| Formula | System | Theory | Energy of mixing from WMoS3Se and WMoTe3Se as such sheets [meV/atom] |
|---|---|---|---|
| WMoTe2SSe | sheet | rev-vdW-DF2 | 5.350 |